DFT results

When Ge replacing Al in MgScAlO4 (R3m, No. 160) (1 in every 4, with +0.5% equibiaxial strain parallel to (0001) in the ordered crystal's frame) is calculated with PBE (remark: doubtful), the net spin moment of the cell is 0.122 μB and the largest spin moment on one atom is 0.036 μB.
When a neutral W-site vacancy in WP (P-6m2, No. 187) (supercell of 36 atoms, under tungsten-rich conditions) is calculated with PBEsol, the formation energy is 1.10 eV.
We ran PBE on the (110) surface of NbMo (Pm-3m) (6.8 Å film) and found that its work function is 4.53 eV.
We ran LDA on the (11-20) AlCu surface (R-3m, No. 166) (film 8.2 angstroms in thickness) and found that its density of states within about 0.2 eV of the Fermi level is 0.478 states/eV per atom.
We ran PBEsol on a neutral Sn-site vacancy in K4SnTe4 (P-43m, No. 215) (supercell of 36 atoms) and found that its net spin moment of the cell is 4 μB and its largest spin moment on one atom is 0.266 μB.
When the (010) surface of Na3ScCl6 (P21/c) (3.6 Å film) is calculated with PBE, the theoretical band gap is 2.27 eV.
We ran PBEsol on an atomically thin sheet of MoSSe (P-3m1, No. 164) (3L) (remark: doubtful) and found that its ionization energy is 5.35 eV.
We ran r2SCAN on an atomically thin sheet of Ga8Te3SeS4 and found that its mean distance to the nearest neighbour is 2.450 Å, its height between the outermost atoms is 4.796 Å, its lattice constant a is 7.613 Å, its mean distance from Se to its 3 nearest neighbours is 2.441 Å and its mean distance from Te to its 3 nearest neighbours is 2.607 Å.
When GaSBr (Pmmn, No. 59) is calculated with MS2 (remark: doubtful: it includes the strain energy of another functional's geometry), the formation energy is -0.73 eV per atom.
When AlB2P2As (P3m1, No. 156) is calculated with PBE, the electron effective mass is 0.38 electron masses.
When As replacing Se in a sheet of WSe2 (1 out of 24) is calculated with GFN1-xTB (tight binding), the theoretical widest gap near the Fermi level is 1.905 eV and the theoretical gap between filled and empty levels is 0.000 eV.
We ran PBEsol on a neutral Na-on-Ti antisite in Na2Ti2Sb2O (I4/mmm) (35-atom cell) and found that its density of states within about 0.4 eV of the Fermi level is 0.407 states/eV per atom.
When La2GaAlO6 (I4/m) is calculated with PBEsol, the hole mass (harmonic mean over directions) is 1.218 m_e.
We ran LDA on a sheet of ZrMo2O8 (P-3m1) (2 layers) and found that its ionization energy is 9.09 eV.
When the (11-20) ordered ZnS0.5Te0.5 surface (P3m1, No. 156) (film 8.1 angstroms in thickness) is calculated with PBE, the theoretical smallest direct gap is 2.037 eV.
When an atomically thin sheet of Cd2PCl (P3m1, No. 156) (1 monolayer) is calculated with PBEsol+D3, the cleavage energy is 0.44 J/m².
When MgZn4O5 (Imm2) is calculated with r2SCAN, the electron effective mass is 0.23 electron masses.
When the (100) surface of La2Ni2Ga3Al (Cmmm) (4.2 Å film) is calculated with PBE, the surface energy is 1.18 J/m².
We ran MACE-MPA-0+D3(BJ) (machine-learned potential) on the (010) ScCu2InO4 surface (C2/m, No. 12) (film 4.9 angstroms in thickness) and found that its surface energy is 1.30 J/m².
When the (100) ordered Ge0.25Si0.75 surface (P2/m, No. 10) (12.8 Å layer with hydrogen surface passivation) is calculated with GLLB-SC, the theoretical smallest direct gap is 1.553 eV.
When As replacing Se in ZrHfS3Se (P3m1, No. 156) (1 out of 4) is calculated with rev-vdW-DF2 (remark: doubtful: it includes the strain energy of another functional's geometry), the substitution energy is 2.02 eV.
When an atomically thin sheet of SnBiSbTe4 (R3m, No. 160) (2L) is calculated with RPBE (remark: doubtful), the electron affinity is 3.99 eV.
We ran r2SCAN on neutral antisite S on the W sublattice in WTaS4 (P-3m1, No. 164) (supercell of 48 atoms) and found that its density of states within about 0.4 eV of the Fermi level is 0.398 states/eV per atom.
When LaPrZn6Si4 (P6/mmm, No. 191) is calculated with PW91 (remark: doubtful: the run may have ended in a false, metastable or unconverged electronic or spin state), the magnetic moment is 0.23 μB per atom.